DFT results

* Na6BaBr8 [Fm-3m]: r2SCAN+rVV10 E_form -1.89 eV per atom
* monoclinic Y2Co2Sn2C [C2/m, monoclinic]: DFT-r2SCAN shear modulus 40.1 GPa, modulus of elasticity in tension 107 GPa, Poisson's ratio σ 0.33, crystal density 6.95 g/cm³, bulk modulus (K) 103 GPa, universal anisotropy 0.48